Relaxed structures from a DFT study of Ge on Se's site in MgZn7Se8 (F-43m)

They can include metastable forms and reference structures, such as a clean host or a free molecule. Learned potentials proposed many of the starting structures, and made any amorphous part.

A periodic cell (GeMg4Se31Zn28, charge -1, net moment 1 μB), relaxed in HSE06:
64
Lattice="0 11.4043 0 -11.4043 0 0 0 0 11.4043" pbc="T T T"
Mg -11.395 0.007 0.005
Zn -2.855 2.834 0.019
Zn -8.537 2.863 0.017
Zn -8.568 8.547 0.018
Se -4.282 1.424 1.428
Se -1.428 4.273 1.438
Se -9.978 7.119 1.427
Se -1.462 9.94 1.42
Se -7.13 9.975 1.436
Se -9.937 1.466 1.459
Se -7.131 4.271 1.45
Se -4.243 7.159 1.452
Zn -0.001 8.554 2.824
Zn -2.848 11.4 2.825
Zn -8.543 0.005 2.858
Zn -11.399 2.859 2.859
Zn -5.693 2.867 2.859
Zn -8.537 5.707 2.857
Zn -2.849 5.712 2.872
Zn -5.69 8.555 2.87
Se -7.151 1.468 4.248
Se -9.935 4.251 4.247
Se -1.428 7.179 4.212
Se -4.224 9.972 4.212
Se -1.421 1.428 4.26
Se -4.285 4.293 4.303
Se -7.115 7.122 4.297
Se -9.976 9.983 4.258
Zn -11.398 0.005 5.696
Zn -8.559 2.843 5.711
Zn -2.845 2.838 5.702
Mg -0.01 5.713 5.688
Zn -2.867 8.535 5.745
Zn -8.568 8.559 5.699
Mg -5.689 11.393 5.688
Zn -5.732 5.685 5.817
Se -9.976 1.426 7.118
Se -1.377 4.166 7.13
Se -7.236 10.023 7.127
Se -1.387 10.015 7.124
Se -4.242 1.441 7.162
Se -7.166 4.237 7.175
Se -9.962 7.162 7.162
Ge -4.206 7.188 7.162
Zn -2.901 5.619 8.407
Zn -5.787 8.494 8.4
Zn -8.583 0.018 8.575
Zn -11.382 2.818 8.576
Zn -5.69 2.834 8.579
Zn -8.572 5.712 8.578
Zn -0.032 8.549 8.568
Zn -2.854 11.37 8.567
Se -1.448 7.079 9.95
Se -4.324 9.95 9.944
Se -7.132 1.42 9.996
Se -1.458 1.444 9.96
Se -4.228 4.208 9.966
Se -9.98 4.269 9.998
Se -7.196 7.172 9.965
Se -9.957 9.944 9.96
Mg -5.683 5.719 11.357
Zn -0.022 5.704 11.402
Zn -2.864 8.538 11.355
Zn -5.697 11.379 11.399

A periodic cell (GeMg4Se31Zn28, charge +2, net moment 2 μB), relaxed in HSE06:
64
Lattice="0 11.4043 0 -11.4043 0 0 0 0 11.4043" pbc="T T T"
Mg -0.019 0.015 0.006
Zn -8.559 2.842 0.005
Mg -5.707 5.69 0.013
Zn -2.775 8.46 0.008
Zn -8.637 8.552 0.048
Zn -11.33 5.617 0.068
Zn -5.956 0.214 0.223
Se -4.256 1.417 1.413
Se -1.434 4.256 1.439
Se -4.239 7.149 1.432
Se -7.13 9.929 1.44
Se -1.492 9.95 1.431
Se -9.944 1.449 1.451
Se -7.162 4.236 1.456
Se -10 7.119 1.473
Zn -11.396 2.841 2.85
Zn -5.707 2.833 2.832
Zn -8.567 5.687 2.843
Zn -2.854 5.711 2.825
Zn -5.646 8.535 2.842
Zn -0.054 8.553 2.837
Zn -8.564 11.402 2.848
Zn -2.847 11.392 2.86
Se -7.167 1.461 4.23
Se -9.946 4.242 4.243
Se -9.997 9.972 4.219
Se -1.436 1.436 4.26
Se -4.254 4.258 4.255
Se -7.133 7.16 4.256
Se -1.488 7.152 4.255
Se -4.253 9.952 4.255
Zn -6.025 5.384 5.396
Zn -11.337 0.059 5.624
Zn -2.676 8.739 5.618
Mg -5.708 0.022 5.683
Zn -8.573 2.835 5.692
Zn -2.853 2.825 5.715
Mg -0.005 5.696 5.684
Zn -8.638 8.541 5.661
Se -4.24 1.434 7.15
Se -10.007 1.471 7.12
Se -1.488 4.269 7.143
Se -9.95 7.136 7.139
Se -7.297 10.032 7.071
Se -1.268 10.031 7.107
Se -7.14 4.246 7.165
Ge -3.906 7.796 7.791
Zn -2.776 0.005 8.458
Zn -5.645 2.838 8.546
Zn -0.056 2.845 8.548
Zn -8.636 5.655 8.543
Zn -8.64 0.048 8.557
Zn -11.329 8.55 8.558
Zn -6.228 8.646 8.638
Zn -2.678 5.631 8.735
Se -4.093 9.589 9.586
Se -7.127 1.436 9.936
Se -1.495 1.438 9.941
Se -4.248 4.26 9.949
Se -9.995 4.217 9.974
Se -7.296 7.075 10.023
Se -1.264 7.106 10.04
Se -9.946 9.969 9.971
Zn -2.847 2.861 11.392

A periodic cell (GeMg4Se31Zn28, charge +1, net moment 3 μB), relaxed in HSE06:
64
Lattice="0 11.4043 0 -11.4043 0 0 0 0 11.4043" pbc="T T T"
Zn -5.717 0.005 0.011
Zn -8.554 2.849 0.006
Zn -2.847 2.838 0.01
Zn -11.398 5.686 0.011
Zn -8.565 8.557 0.01
Zn -2.853 8.55 0.018
Se -4.277 1.425 1.426
Se -7.151 4.252 1.448
Se -1.429 4.273 1.424
Se -9.978 7.126 1.426
Se -4.25 7.153 1.447
Se -7.13 9.974 1.424
Se -9.949 1.453 1.455
Se -1.454 9.95 1.453
Zn -2.847 0.002 2.844
Zn -5.719 2.84 2.841
Zn -8.563 5.684 2.841
Zn -2.86 5.698 2.831
Zn -5.705 8.543 2.831
Zn -11.401 8.556 2.844
Zn -0.002 2.845 2.853
Zn -8.558 11.401 2.853
Se -7.159 1.453 4.246
Se -9.95 4.244 4.246
Se -1.45 7.135 4.235
Se -4.268 9.954 4.235
Se -1.427 1.42 4.275
Se -4.259 4.264 4.265
Se -7.139 7.144 4.265
Se -9.983 9.975 4.276
Zn -5.814 5.589 5.592
Zn -2.729 8.674 5.583
Zn -11.401 0.002 5.698
Mg -5.699 0.012 5.696
Zn -8.564 2.839 5.693
Zn -2.854 2.828 5.703
Mg -11.392 5.704 5.696
Zn -8.575 8.549 5.704
Se -9.978 1.425 7.127
Se -1.442 4.238 7.131
Se -7.139 4.265 7.144
Ge -4.284 7.119 7.139
Se -7.165 9.962 7.131
Se -1.419 9.984 7.149
Se -4.25 1.451 7.155
Se -9.953 7.154 7.155
Zn -8.563 0.006 8.562
Zn -2.857 0.015 8.554
Zn -11.398 2.84 8.562
Zn -5.706 2.831 8.551
Zn -8.572 5.697 8.551
Zn -11.389 8.547 8.554
Zn -2.736 5.586 8.665
Zn -5.818 8.668 8.665
Se -1.457 1.455 9.947
Se -9.948 9.947 9.947
Se -7.129 1.424 9.976
Se -4.264 4.232 9.955
Se -9.979 4.274 9.976
Se -7.171 7.139 9.955
Se -1.416 7.144 9.987
Se -4.259 9.987 9.986
Mg -11.403 0.001 11.4
Mg -5.7 5.704 11.4

A periodic cell (GeMg4Se31Zn28, charge +4), relaxed in DD-RSH-CAM with forces of up to 0.12 eV/Å left:
64
Lattice="0 11.4043 0 -11.4043 0 0 0 0 11.4043" pbc="T T T"
Zn -8.566 2.839 0.027
Zn -2.82 8.584 0.069
Zn -2.658 2.711 0.162
Mg -5.696 5.704 0.153
Zn -8.7 8.753 0.169
Se -9.959 1.445 1.439
Se -4.271 1.45 1.41
Se -1.403 4.336 1.418
Se -9.955 7.13 1.41
Se -4.226 7.178 1.446
Se -7.065 10.001 1.418
Se -1.4 10.001 1.425
Se -7.164 4.24 1.46
Zn -8.536 0.02 2.825
Zn -2.815 0.034 2.815
Zn -11.384 2.867 2.826
Zn -5.681 2.861 2.819
Zn -8.542 5.724 2.82
Zn -2.842 5.745 2.824
Zn -11.369 8.588 2.816
Zn -5.659 8.56 2.824
Se -1.395 1.442 4.248
Se -7.101 1.454 4.222
Se -9.949 4.304 4.222
Se -4.2 4.258 4.237
Se -1.404 7.146 4.209
Se -7.145 7.203 4.239
Se -9.961 10.009 4.249
Se -4.259 10 4.207
Zn -6.021 5.38 5.237
Zn -2.502 8.903 5.362
Zn -8.722 2.683 5.486
Zn -11.374 0.03 5.676
Mg -5.663 0.029 5.674
Zn -2.825 2.802 5.675
Mg -11.375 5.74 5.675
Zn -8.602 8.578 5.676
Se -9.961 1.443 7.127
Se -4.222 1.445 7.117
Se -1.407 4.244 7.067
Se -9.958 7.179 7.117
Se -7.159 9.996 7.066
Se -1.385 10.02 7.147
Se -7.076 4.325 7.197
Ge -5.42 5.976 8.217
Zn -8.538 0.032 8.516
Zn -2.839 0.035 8.521
Zn -5.713 2.648 8.536
Zn -11.372 2.865 8.517
Zn -8.753 5.688 8.536
Zn -11.37 8.563 8.519
Zn -2.376 5.392 8.873
Zn -6.01 9.029 8.872
Se -4.357 4.343 9.85
Se -7.052 7.042 9.844
Se -1.44 1.486 9.898
Se -9.918 9.964 9.897
Se -7.149 1.413 9.999
Se -9.991 4.255 9.998
Se -1.385 7.21 10.002
Se -4.193 10.019 10.003
Mg -11.377 0.028 11.344
Zn -5.67 0.036 11.4
Zn -11.369 5.733 11.399

A periodic cell (GeMg4Se31Zn28, charge +3, net moment 1 μB), relaxed in DD-RSH-CAM:
64
Lattice="0 11.4043 0 -11.4043 0 0 0 0 11.4043" pbc="T T T"
Mg -0.011 0.017 0.004
Zn -11.355 5.572 0.027
Zn -8.631 8.522 0.045
Zn -2.862 2.775 0.051
Mg -5.739 5.705 0.054
Zn -2.809 8.493 0.078
Zn -6 0.243 0.256
Se -9.956 1.453 1.432
Se -7.188 4.236 1.446
Se -1.468 4.275 1.407
Se -10.071 7.114 1.404
Se -4.26 7.15 1.439
Se -7.134 9.908 1.439
Se -1.483 9.968 1.432
Se -4.277 1.369 1.467
Zn -8.567 0.002 2.829
Zn -5.722 2.844 2.834
Zn 0 2.86 2.818
Zn -8.621 5.689 2.803
Zn -2.864 5.72 2.832
Zn -0.058 8.557 2.836
Zn -5.651 8.544 2.871
Zn -2.872 11.339 2.909
Se -7.164 1.448 4.227
Se -1.446 1.445 4.219
Se -9.967 4.247 4.239
Se -4.258 4.266 4.243
Se -7.167 7.148 4.217
Se -9.987 9.966 4.202
Se -1.47 7.136 4.256
Se -4.251 9.898 4.34
Zn -6.026 5.401 5.377
Zn -11.292 0.121 5.553
Zn -8.624 8.535 5.643
Zn -2.59 8.734 5.647
Mg -5.709 0.031 5.674
Zn -2.866 2.813 5.673
Zn -8.554 2.856 5.671
Mg -11.403 5.696 5.676
Se -4.262 1.449 7.127
Se -9.982 1.485 7.096
Se -1.475 4.239 7.107
Se -9.957 7.14 7.111
Se -7.256 10.011 7.058
Se -1.224 10.13 7.086
Se -7.131 4.264 7.156
Ge -3.337 7.789 8.123
Zn -2.76 0.083 8.425
Zn -8.645 0.038 8.514
Zn -5.7 2.805 8.529
Zn -0.042 2.818 8.527
Zn -8.623 5.678 8.508
Zn -11.25 8.646 8.482
Zn -2.751 5.273 8.812
Zn -6.291 8.86 8.857
Se -4.092 9.638 9.588
Se -1.426 7.189 9.828
Se -7.161 1.414 9.928
Se -10.007 4.242 9.926
Se -1.479 1.442 9.957
Se -7.263 7.066 10.006
Se -9.928 9.981 9.987
Se -4.363 4.135 10.077
Zn -8.584 2.853 11.386

A periodic cell (GeMg4Se31Zn28, charge +2), relaxed in DD-RSH-CAM:
64
Lattice="0 11.4043 0 -11.4043 0 0 0 0 11.4043" pbc="T T T"
Zn -2.8 2.766 0.065
Mg -5.724 5.69 0.056
Zn -8.644 8.521 0.062
Zn -5.973 0.243 0.256
Se -9.948 1.453 1.441
Se -1.421 4.287 1.408
Se -10.061 7.107 1.431
Se -4.237 7.154 1.418
Se -7.12 9.91 1.434
Se -1.489 9.956 1.397
Se -4.256 1.376 1.471
Se -7.187 4.243 1.472
Zn -8.547 0.006 2.833
Zn -11.378 2.883 2.835
Zn -5.7 2.85 2.842
Zn -8.611 5.704 2.836
Zn -2.822 5.741 2.828
Zn -0.067 8.562 2.838
Zn -5.613 8.555 2.861
Zn -2.832 11.349 2.897
Se -7.158 1.465 4.24
Se -1.421 1.461 4.229
Se -4.228 4.272 4.241
Se -7.129 7.162 4.236
Se -9.972 9.975 4.195
Se -9.97 4.278 4.281
Se -1.487 7.186 4.271
Se -4.228 9.937 4.306
Zn -5.986 5.407 5.389
Zn -11.267 0.131 5.574
Zn -8.634 8.528 5.647
Mg -5.699 0.022 5.67
Zn -2.833 2.831 5.704
Zn -8.539 2.882 5.693
Mg -0.07 5.7 5.707
Zn -2.712 8.701 5.765
Se -1.173 10.132 7.05
Se -4.247 1.435 7.126
Se -9.977 1.526 7.112
Se -9.963 7.131 7.113
Se -7.261 10.01 7.062
Se -7.092 4.274 7.172
Se -1.554 4.293 7.187
Ge -3.569 7.656 7.862
Zn -2.734 0.02 8.391
Zn -8.66 0.042 8.514
Zn -5.675 2.786 8.548
Zn -0.081 2.856 8.535
Zn -8.631 5.668 8.509
Zn -11.307 8.618 8.502
Zn -3.028 5.443 8.772
Zn -6.31 8.852 8.876
Se -4.055 9.525 9.462
Se -1.373 7.123 9.846
Se -7.159 1.401 9.933
Se -1.475 1.411 9.945
Se -9.994 4.229 9.94
Se -7.276 7.054 10.027
Se -9.925 9.965 9.977
Se -4.363 4.067 10.14
Mg -11.399 0.008 11.403
Zn -8.573 2.856 11.396
Zn -11.386 5.645 11.361
Zn -2.768 8.444 11.391

A periodic cell (GeMg4Se31Zn28, charge +1, net moment 1 μB), relaxed in DD-RSH-CAM:
64
Lattice="0 11.4043 0 -11.4043 0 0 0 0 11.4043" pbc="T T T"
Zn -2.831 2.806 0.033
Zn -8.55 2.854 0.013
Mg -5.712 5.691 0.027
Zn -8.598 8.573 0.034
Zn -2.836 8.568 0.007
Se -4.279 1.398 1.412
Se -1.423 4.272 1.419
Se -10.005 7.124 1.412
Se -4.244 7.159 1.426
Se -7.131 9.98 1.42
Se -1.431 9.972 1.427
Se -9.944 1.459 1.46
Se -7.155 4.248 1.482
Zn -2.822 0.018 2.827
Zn -5.692 2.815 2.833
Zn -8.588 5.711 2.833
Zn -2.825 5.739 2.812
Zn -11.385 8.581 2.826
Zn -5.664 8.578 2.812
Zn -8.534 0.019 2.857
Zn -11.384 2.869 2.856
Se -1.411 7.164 4.196
Se -4.239 9.991 4.197
Se -1.416 1.445 4.263
Se -7.137 1.46 4.276
Se -9.943 4.265 4.276
Se -4.227 4.275 4.258
Se -7.128 7.176 4.258
Se -9.958 9.987 4.263
Zn -6.043 5.36 5.369
Zn -2.785 8.616 5.582
Zn -11.374 0.029 5.67
Zn -8.573 2.83 5.719
Zn -2.839 2.817 5.724
Mg -0.025 5.712 5.697
Zn -8.586 8.565 5.725
Mg -5.691 11.377 5.697
Se -9.977 1.427 7.138
Se -4.254 1.432 7.144
Se -9.971 7.149 7.144
Se -1.382 10.021 7.098
Se -7.139 4.265 7.181
Se -1.478 4.262 7.159
Se -7.141 9.925 7.16
Ge -3.965 7.44 7.365
Zn -2.827 0.002 8.528
Zn -11.401 8.577 8.528
Zn -5.693 2.79 8.563
Zn -0.011 2.843 8.551
Zn -8.614 5.71 8.564
Zn -8.559 11.392 8.551
Zn -2.87 5.544 8.705
Zn -5.859 8.53 8.705
Se -1.453 1.444 9.945
Se -1.444 7.145 9.944
Se -9.959 9.951 9.946
Se -4.259 9.959 9.944
Se -7.145 1.412 9.977
Se -4.303 4.165 10.031
Se -9.992 4.258 9.977
Se -7.24 7.099 10.032
Mg -11.382 0.022 11.393
Zn -0.011 5.687 11.389
Zn -5.716 11.392 11.389

A periodic cell (GeMg4Se31Zn28, net moment 2 μB), relaxed in DD-RSH-CAM:
64
Lattice="0 11.4043 0 -11.4043 0 0 0 0 11.4043" pbc="T T T"
Zn -8.554 2.85 0.005
Zn -2.84 2.827 0.021
Mg -5.704 5.699 0.017
Zn -8.576 8.562 0.02
Zn -2.847 8.554 0.003
Se -4.287 1.427 1.421
Se -1.427 4.277 1.426
Se -9.976 7.115 1.422
Se -4.249 7.154 1.448
Se -7.127 9.975 1.426
Se -1.434 9.968 1.423
Se -9.95 1.453 1.452
Se -7.154 4.249 1.459
Zn -2.831 0.02 2.82
Zn -11.384 8.57 2.823
Zn -8.543 0.005 2.851
Zn -11.397 2.86 2.85
Zn -5.703 2.853 2.859
Zn -8.549 5.699 2.861
Zn -2.841 5.716 2.856
Zn -5.688 8.561 2.856
Se -1.408 7.169 4.201
Se -4.238 10.001 4.196
Se -7.145 1.449 4.257
Se -1.417 1.438 4.265
Se -9.956 4.259 4.258
Se -4.271 4.291 4.288
Se -7.109 7.129 4.291
Se -9.964 9.985 4.266
Zn -2.813 8.601 5.648
Zn -11.383 0.018 5.687
Zn -8.57 2.834 5.692
Zn -2.852 2.84 5.698
Zn -5.773 5.624 5.742
Mg -0.015 5.72 5.689
Zn -8.562 8.548 5.699
Mg -5.684 11.391 5.688
Se -9.974 1.429 7.134
Se -4.253 1.442 7.148
Se -1.468 4.266 7.144
Se -9.961 7.15 7.149
Ge -4.196 7.205 7.053
Se -7.136 9.936 7.142
Se -1.383 10.021 7.112
Se -7.176 4.226 7.165
Zn -0.014 2.851 8.55
Zn -0.015 8.559 8.537
Zn -2.841 11.393 8.537
Zn -5.714 2.813 8.56
Zn -2.903 5.619 8.624
Zn -8.588 5.691 8.56
Zn -5.78 8.513 8.627
Zn -8.554 11.388 8.55
Se -1.453 1.447 9.947
Se -9.958 9.948 9.947
Se -7.141 1.407 9.985
Se -4.292 4.191 10.005
Se -9.994 4.264 9.984
Se -7.207 7.115 10.001
Se -1.448 7.125 9.956
Se -4.272 9.96 9.96
Mg -11.389 0.014 11.388
Zn -0.015 5.7 11.399
Zn -5.705 11.389 11.401

A periodic cell (GeMg4Se31Zn28, charge -2), relaxed in DD-RSH-CAM with forces of up to 0.11 eV/Å left:
64
Lattice="0 11.4043 0 -11.4043 0 0 0 0 11.4043" pbc="T T T"
Mg -11.397 0.007 0.011
Zn -5.709 0.005 0.005
Zn -2.856 2.83 0.011
Zn -11.399 5.694 0.006
Zn -8.573 8.547 0.01
Se -4.282 1.421 1.428
Se -9.948 1.456 1.45
Se -7.133 4.27 1.422
Se -1.42 4.262 1.429
Se -9.981 7.121 1.428
Se -4.257 7.147 1.442
Se -7.142 9.984 1.428
Se -1.441 9.961 1.44
Zn -5.708 2.845 2.839
Zn -8.558 5.694 2.839
Zn -0.009 8.54 2.843
Zn -2.863 11.394 2.843
Zn -0.005 2.847 2.861
Zn -2.855 5.694 2.867
Zn -5.71 8.549 2.866
Zn -8.557 11.399 2.86
Se -4.279 4.235 4.239
Se -7.168 7.124 4.238
Se -1.432 7.157 4.222
Se -4.247 9.972 4.221
Se -7.151 1.44 4.252
Se -1.424 1.416 4.266
Se -9.964 4.252 4.252
Se -9.988 9.98 4.266
Zn -8.561 2.842 5.709
Zn -2.851 2.861 5.702
Mg -0.025 5.709 5.702
Zn -8.543 8.552 5.701
Mg -5.694 11.378 5.701
Zn -0.004 11.4 5.716
Zn -5.632 5.772 5.754
Zn -2.938 8.466 5.777
Se -9.978 1.424 7.128
Se -7.158 4.246 7.111
Se -1.404 9.999 7.124
Se -4.255 1.443 7.151
Se -1.41 4.209 7.152
Se -9.96 7.149 7.151
Ge -4.291 7.112 7.155
Se -7.192 9.992 7.152
Zn -5.698 2.879 8.547
Zn -8.525 5.705 8.547
Zn -2.901 5.748 8.479
Zn -5.652 8.501 8.481
Zn -8.565 0.005 8.556
Zn -11.397 2.836 8.557
Zn -0.025 8.552 8.56
Zn -2.852 11.379 8.56
Se -7.132 1.435 9.975
Se -1.438 1.438 9.965
Se -4.225 4.211 9.98
Se -9.968 4.271 9.975
Se -1.392 7.116 10.012
Se -7.192 7.178 9.98
Se -9.966 9.966 9.965
Se -4.287 10.011 10.013
Mg -5.682 5.721 11.344
Zn -8.543 2.86 11.402
Zn -2.853 8.55 11.382

A periodic cell (GeMg4Se31Zn28, charge -1, net moment 1 μB), relaxed in DD-RSH-CAM:
64
Lattice="0 11.4043 0 -11.4043 0 0 0 0 11.4043" pbc="T T T"
Mg -11.397 0.005 0.005
Zn -2.852 2.834 0.02
Zn -8.536 2.865 0.018
Zn -0.025 5.709 0
Zn -8.567 8.55 0.019
Se -4.287 1.426 1.427
Se -7.122 4.279 1.442
Se -1.434 4.277 1.439
Se -9.975 7.116 1.427
Se -4.252 7.15 1.445
Se -1.459 9.944 1.408
Se -7.125 9.97 1.437
Se -9.945 1.458 1.458
Zn -0.005 8.551 2.817
Zn -2.851 11.398 2.818
Zn -8.539 0.003 2.858
Zn -11.4 2.863 2.859
Zn -5.686 2.874 2.861
Zn -8.53 5.713 2.858
Zn -2.853 5.718 2.876
Zn -5.685 8.552 2.874
Se -1.421 1.415 4.25
Se -1.424 7.177 4.223
Se -9.99 9.984 4.248
Se -4.226 9.979 4.222
Se -7.139 1.464 4.25
Se -9.939 4.263 4.251
Se -4.28 4.296 4.312
Se -7.114 7.126 4.306
Zn -11.392 0.013 5.698
Zn -8.56 2.842 5.707
Zn -2.842 2.834 5.697
Mg -0.014 5.717 5.69
Zn -8.573 8.562 5.694
Zn -2.851 8.552 5.744
Mg -5.685 11.389 5.689
Zn -5.736 5.681 5.825
Se -9.972 1.429 7.128
Se -1.379 4.175 7.124
Se -7.227 10.022 7.121
Se -1.38 10.022 7.127
Se -4.25 1.442 7.154
Se -7.172 4.232 7.18
Se -9.961 7.153 7.154
Ge -4.203 7.19 7.154
Zn -2.896 5.615 8.412
Zn -5.791 8.498 8.403
Zn -8.582 0.012 8.575
Zn -11.39 2.817 8.576
Zn -5.692 2.832 8.582
Zn -8.574 5.709 8.583
Zn -0.033 8.542 8.562
Zn -2.861 11.369 8.562
Se -1.45 7.08 9.949
Se -4.323 9.946 9.942
Se -7.135 1.414 10
Se -1.458 1.434 9.965
Se -4.229 4.211 9.97
Se -9.989 4.265 10.002
Se -7.191 7.171 9.968
Se -9.967 9.945 9.965
Mg -5.68 5.721 11.351
Zn -2.868 8.534 11.352
Zn -5.691 11.376 11.4

A periodic cell (GeMg4Se31Zn28, charge +2, net moment 2 μB), relaxed in DD-RSH-CAM:
64
Lattice="0 11.4043 0 -11.4043 0 0 0 0 11.4043" pbc="T T T"
Mg -0.016 0.016 0.006
Zn -8.553 2.838 0.003
Mg -5.708 5.689 0.013
Zn -2.779 8.463 0.009
Zn -11.329 5.617 0.07
Zn -8.642 8.55 0.054
Zn -5.922 0.177 0.187
Se -9.948 1.442 1.444
Se -4.256 1.409 1.406
Se -1.434 4.254 1.439
Se -4.246 7.142 1.425
Se -7.124 9.926 1.433
Se -1.488 9.959 1.422
Se -7.153 4.242 1.451
Se -10.002 7.116 1.48
Zn -11.392 2.841 2.85
Zn -5.701 2.832 2.83
Zn -8.56 5.69 2.847
Zn -2.853 5.709 2.823
Zn -5.645 8.536 2.841
Zn -0.059 8.552 2.835
Zn -8.557 11.4 2.843
Zn -2.848 11.393 2.858
Se -7.158 1.456 4.235
Se -10.001 9.972 4.213
Se -1.436 1.435 4.258
Se -9.948 4.25 4.251
Se -4.251 4.261 4.259
Se -1.483 7.142 4.262
Se -7.127 7.165 4.263
Se -4.262 9.959 4.26
Zn -6.001 5.408 5.421
Zn -11.334 0.061 5.624
Zn -2.674 8.742 5.608
Mg -5.709 0.023 5.681
Zn -8.567 2.839 5.695
Zn -2.852 2.824 5.713
Mg -0.002 5.696 5.682
Zn -8.641 8.542 5.656
Se -4.248 1.427 7.142
Se -10.009 1.477 7.118
Se -1.483 4.276 7.133
Se -9.955 7.129 7.132
Se -7.301 10.046 7.056
Se -1.269 10.03 7.11
Se -7.134 4.251 7.17
Ge -3.917 7.813 7.806
Zn -2.78 0.006 8.46
Zn -5.645 2.836 8.546
Zn -0.061 2.844 8.547
Zn -8.64 5.65 8.544
Zn -8.644 0.054 8.555
Zn -11.325 8.55 8.558
Zn -2.675 5.62 8.738
Zn -6.267 8.658 8.651
Se -4.118 9.596 9.594
Se -7.121 1.428 9.933
Se -1.491 1.429 9.948
Se -9.998 4.21 9.976
Se -4.257 4.264 9.956
Se -7.301 7.06 10.037
Se -1.265 7.109 10.04
Se -9.948 9.976 9.978
Zn -2.848 2.859 11.393

A periodic cell (GeMg4Se31Zn28, charge +1, net moment 3 μB), relaxed in DD-RSH-CAM:
64
Lattice="0 11.4043 0 -11.4043 0 0 0 0 11.4043" pbc="T T T"
Zn -5.716 0.005 0.011
Zn -8.554 2.85 0.007
Zn -2.848 2.839 0.009
Zn -11.398 5.687 0.011
Zn -8.564 8.556 0.009
Zn -2.852 8.552 0.021
Se -9.956 1.447 1.45
Se -4.277 1.425 1.426
Se -7.144 4.258 1.442
Se -1.43 4.271 1.424
Se -9.978 7.126 1.426
Se -4.257 7.146 1.441
Se -7.132 9.974 1.424
Se -1.446 9.957 1.448
Zn -2.848 0.001 2.844
Zn -5.719 2.841 2.841
Zn -8.562 5.684 2.841
Zn -2.859 5.698 2.829
Zn -5.705 8.545 2.829
Zn -11.402 8.555 2.844
Zn -0.001 2.845 2.853
Zn -8.558 11.402 2.853
Se -1.444 7.125 4.241
Se -4.278 9.96 4.241
Se -7.154 1.448 4.252
Se -1.427 1.419 4.274
Se -9.955 4.249 4.252
Se -4.254 4.262 4.263
Se -7.141 7.148 4.263
Se -9.985 9.975 4.275
Zn -5.825 5.578 5.581
Zn -2.721 8.682 5.574
Zn -11.401 0.002 5.7
Mg -5.699 0.015 5.694
Zn -8.563 2.84 5.693
Zn -2.853 2.826 5.703
Mg -11.388 5.704 5.694
Zn -8.576 8.55 5.704
Se -9.978 1.426 7.127
Se -4.256 1.444 7.15
Se -1.433 4.243 7.12
Se -7.141 4.262 7.15
Se -9.959 7.147 7.15
Ge -4.284 7.12 7.138
Se -7.16 9.971 7.12
Se -1.419 9.985 7.154
Zn -8.563 0.005 8.561
Zn -2.856 0.018 8.554
Zn -11.399 2.841 8.561
Zn -5.706 2.829 8.552
Zn -8.574 5.697 8.552
Zn -11.386 8.548 8.555
Zn -2.724 5.574 8.676
Zn -5.829 8.679 8.676
Se -7.13 1.424 9.977
Se -1.451 1.45 9.954
Se -4.275 4.237 9.962
Se -9.98 4.273 9.977
Se -7.167 7.129 9.962
Se -1.414 7.148 9.989
Se -9.953 9.953 9.954
Se -4.255 9.989 9.989
Mg -11.402 0.002 11.399
Mg -5.7 5.703 11.401

A periodic cell (GeMg4Se31Zn28, charge +3, atomic moments summing to 0.5 μB), relaxed in r2SCAN with forces of up to 0.11 eV/Å left:
64
Lattice="0 11.4043 0 -11.4043 0 0 0 0 11.4043" pbc="T T T"
Mg -0.013 0.011 0.005
Zn -2.864 2.77 0.041
Mg -5.732 5.707 0.047
Zn -8.629 8.529 0.04
Zn -11.339 5.553 0.056
Zn -2.818 8.496 0.076
Zn -6.027 0.263 0.274
Se -9.953 1.467 1.436
Se -7.198 4.23 1.443
Se -1.473 4.268 1.413
Se -10.049 7.109 1.41
Se -7.138 9.917 1.448
Se -1.492 9.954 1.442
Se -4.289 1.38 1.463
Se -4.254 7.163 1.451
Zn -8.577 0.012 2.823
Zn -5.746 2.84 2.829
Zn -11.4 2.861 2.819
Zn -8.616 5.667 2.815
Zn -2.863 5.729 2.833
Zn -0.04 8.562 2.829
Zn -5.659 8.541 2.881
Zn -2.875 11.346 2.899
Se -7.176 1.449 4.222
Se -1.44 1.445 4.219
Se -9.966 4.237 4.235
Se -4.265 4.258 4.227
Se -7.172 7.137 4.222
Se -1.47 7.161 4.249
Se -9.975 9.97 4.207
Se -4.232 9.893 4.328
Zn -6.047 5.369 5.348
Zn -11.293 0.115 5.556
Mg -5.705 0.024 5.681
Zn -2.865 2.813 5.667
Zn -8.555 2.855 5.664
Mg -0.003 5.7 5.682
Zn -8.623 8.527 5.653
Zn -2.596 8.73 5.671
Se -9.975 1.482 7.092
Se -4.244 1.46 7.134
Se -1.482 4.224 7.122
Se -7.135 4.265 7.146
Se -9.946 7.147 7.127
Se -7.264 9.998 7.079
Se -1.222 10.137 7.075
Ge -3.381 7.742 8.088
Zn -2.749 0.084 8.428
Zn -8.639 0.039 8.52
Zn -5.697 2.81 8.521
Zn -0.033 2.816 8.527
Zn -8.622 5.675 8.516
Zn -11.251 8.656 8.474
Zn -2.744 5.287 8.802
Zn -6.281 8.865 8.863
Se -4.098 9.654 9.593
Se -1.412 7.192 9.842
Se -7.159 1.428 9.93
Se -1.476 1.452 9.946
Se -10.005 4.243 9.931
Se -7.269 7.085 9.996
Se -9.923 9.975 9.972
Se -4.34 4.134 10.053
Zn -8.587 2.853 11.388
